Simulation summary

We ran rev-vdW-DF2 on an ordered monolayer of the phosphonic acid C10H6F17O3P (R-PO(OH)2 → RPO3H* + ½ H2, R = 1H,1H,2H,2H-perfluorodecyl) on (111) face of bare iridium (grafting density 2.24 molecules/nm², 1 per simulation cell) (remark: this kind of calculation missed its lab check) and found that its film thickness from the topmost atom of the uncoated substrate to the topmost atom of the monolayer, ignoring hydrogen is 11.9 Å.